trigonal HfTaNb2N4 (P3m1) by PET-MAD-S 1.6 (machine-learned potential) (remark: without LO-TO splitting) => highest optical phonon frequency at Γ 678 cm-1
Ga2TeSe (R3m), -1% biaxial strain in the (0001) plane by MACE-MPA-0+D3(BJ) (machine-learned potential) => average volume per atom 26.6 A^3/atom